Computed values

Calculations on K2GeCl6 in I4/m with HISS yield a calculated bandgap energy of 3.95 eV.